Simulation summary

crystal & space group & theory & result \\
\hline
Hf$_4$C$_3$Br$_2$ & P$\bar{3}$m1 & r2SCAN & modulus of rigidity 35 GPa; E 88 GPa \\
Ti2GeSi3 & C2221 & r2SCAN & formation energy from the elements -0.47 eV per atom \\